rev-vdW-DF2 predicts that monoclinic SnReSe4 (P2/m) (remark: doubtful: the run may have ended in a false, metastable or unconverged electronic or spin state) has a D(E) averaged from about 0.2 eV below to about 0.2 eV above EF of 0.674 states/eV per atom, a degree of spin polarisation around EF of 16.73 % and a maximum spin magnetic moment on a single atom of 0.716 μB.